With HSE, we obtain for aluminum replacing silicon (Al_Si) in tetragonal hafnium(IV) silicate (HfSiO4) [I4_1/amd] a shortest Al–O separation, defect charge +1 of 1.68 angstrom and a distance of the Al atom from the lattice site, charge +1 of 0.21 angstrom. With HSE, we obtain for an adatom of Al on free-standing monolayer SnO (remark: the same atoms are lower as another defect; such sites, shapes and spins missed their lab check) a distance from Al to the nearest O atom, charge state q = -1 of 1.79 angstrom, an Al Bader charge, charge state -1 of 1.83 e, a net spin polarization N_↑ − N_↓ in the -2 charge state of 1 μB, a distance from Al to the nearest O atom, charge state q = -2 of 1.82 angstrom, a height of the Al atom above the outermost atomic plane (q = -2) of 0.71 angstrom and an Al Bader charge, charge state -2 of 1.04 e.